[LAK on r2SCAN geometries] low-density non-crystalline InGaZnO₄ (mass density 5.53 g/cm³), O atom (bonded to 2 In and 1 Zn; 2.84 Å from the defect) at interstitial H (charge +1; as a hydroxyl; nearest metals Ga at 2.3 Å, Zn at 2.6 Å, Zn at 2.7 Å, Ga at 2.9 Å and In at 3.1 Å) (remark: such values missed their lab check; a learned potential made the glass): quadrupole coupling C_Q of ¹⁷O = 4.40 MHz
[r2SCAN] amorphous oxide with a metal composition of In:Ga:Zn = 4:2:3, O atom (neighbours Ga at 1.79 Å (which has 4 O), Zn at 2.03 Å (4 O), In at 2.06 Å (5 O); 2.32 Å from the defect) at an O vacancy (charge +2; the missing O was bonded to 2 In, 1 Ga and 1 Zn; nearest metals Ga at 2.1 Å, In at 2.4 Å, In at 2.5 Å, Zn at 2.7 Å and In at 3.0 Å) (remark: such values missed their lab check; a learned potential made the glass): quadrupole coupling C_Q of ¹⁷O = 5.85 MHz, field-gradient asymmetry η = 0.69
[r2SCAN] amorphous form of In₂O₃, O atom (bonded to 4 In; to 3 In without the defect; 2.68 Å from the defect) at interstitial H (charge -1; as a hydroxyl; nearest metals In at 2.4 Å, In at 2.5 Å, In at 2.6 Å, In at 2.8 Å and In at 3.1 Å) (remark: such values missed their lab check; a learned potential made the glass; the structure isn't a minimum in HSE06; metals trap two of the electrons, and in HSE06 such forms are almost never as stable as charge +1; includes a lasting rearrangement of the glass): quadrupole coupling C_Q of ¹⁷O = 3.43 MHz, field-gradient asymmetry η = 0.18
[LAK on r2SCAN geometries] amorphous oxide with a metal composition of In:Ga:Zn = 3:1:2, O atom (bonded to 1 In, 1 Ga and 1 Zn; 2.64 Å from the defect) at interstitial H (charge -1; as H on metal; nearest metals In at 1.7 Å, Ga at 1.9 Å, Zn at 2.9 Å, Ga at 3.0 Å and Ga at 3.2 Å) (remark: such values missed their lab check; a learned potential made the glass; usually not the lowest form at this charge; the sign means little, as η is near 1): quadrupole coupling C_Q of ¹⁷O = -2.97 MHz
[LAK on r2SCAN geometries] amorphous oxide with a metal composition of In:Ga:Zn = 1:1:2, O atom (bonded to 3 In and 1 Zn; 3.25 Å from the defect) at interstitial H (charge -1; as H on metal; nearest metals Zn at 1.7 Å, In at 1.9 Å, Zn at 2.7 Å, Ga at 2.9 Å and Zn at 3.4 Å) (remark: such values missed their lab check; a learned potential made the glass; usually not the lowest form at this charge; includes a lasting rearrangement of the glass): quadrupole coupling C_Q of ¹⁷O = -1.01 MHz
[LAK on r2SCAN geometries] amorphous In-Ga-Zn oxide (In:Ga:Zn = 1:1:4), O atom (bonded to 1 In, 1 Ga and 1 Zn at 1.81 to 2.15 Å), defect-free, quenched sample 3 (remark: such values missed their lab check; a learned potential made the glass): quadrupole coupling C_Q of ¹⁷O = 4.33 MHz
[HSE06 on r2SCAN geometries] amorphous In-Ga-Zn oxide (In:Ga:Zn = 2:1:2), O atom (bonded to 2 In, 1 Ga and 1 Zn; 2.90 Å from the defect) at an O vacancy holding two H (charge +2; as one H on metal and a hydroxyl; the missing O was bonded to 2 In, 1 Ga and 1 Zn; nearest metals Zn at 1.9 Å, In at 2.2 Å, Ga at 2.4 Å, In at 2.6 Å and Zn at 3.2 Å) (remark: such values missed their lab check; a learned potential made the glass): quadrupole coupling C_Q of ¹⁷O = -1.89 MHz
[LAK on r2SCAN geometries] amorphous oxide of Ga and Zn in the atomic ratio 5:1, O atom (bonded to 3 Ga at 1.81 to 1.90 Å), defect-free quenched configuration #1 (remark: such values missed their lab check; a learned potential made the glass): quadrupole coupling C_Q of ¹⁷O = 5.26 MHz
[r2SCAN] amorphous In-Ga-Zn oxide (In:Ga:Zn = 2:1:1), O atom (bonded to 2 In and 1 Zn; to 3 In and 1 Zn without the defect; 3.84 Å from the defect) at interstitial H (charge -1; as a hydroxyl; nearest metals Zn at 2.4 Å, Ga at 2.9 Å, In at 2.9 Å, In at 2.9 Å and In at 3.0 Å) (remark: such values missed their lab check; a learned potential made the glass; it may ionize in a larger cell; metals trap two of the electrons, and in HSE06 such forms are almost never as stable as charge +1; the sign means little, as η is near 1): quadrupole coupling C_Q of ¹⁷O = -3.00 MHz, field-gradient asymmetry η = 0.92